Calculated properties

[PBE0-D3(BJ)] the gas-phase reaction Ca(OH)2 → Ca(OH) + OH: R(Ca-O_LG) in the reactant, LG = leaving group = 2.023 Å, total Mayer-Wiberg bond order to the leaving ligand = 0.37, relaxed force constant of the breaking bond = 243 N/m, atoms-in-molecules (AIM) charge on the leaving ligand in the reactant = -0.83 e, vertical electronic dissociation energy (unrelaxed fragments) = 447 kJ/mol
[PBE0-D3(BJ)] gas-phase reaction Ca(tfac)2 → Ca(tfac) + tfac, tfac: trifluoroacetylacetonato: R(Ca-O_LG) in the reactant, LG = leaving group = 2.226 Å, total Mayer-Wiberg bond order to the leaving ligand = 0.32, atoms-in-molecules (AIM) charge on the leaving ligand in the reactant = -0.84 e, vertical electronic dissociation energy (unrelaxed fragments) = 578 kJ/mol
[PBE0-D3(BJ)] gas-phase reaction Ca(thd)2 → Ca(thd) + thd, thd: 2,2,6,6-tetramethyl-3,5-heptanedionato: R(Ca-O_LG) in the reactant, LG = leaving group = 2.214 Å, total Mayer-Wiberg bond order to the leaving ligand = 0.33, atoms-in-molecules (AIM) charge on the leaving ligand in the reactant = -0.83 e, vertical electronic dissociation energy (unrelaxed fragments) = 561 kJ/mol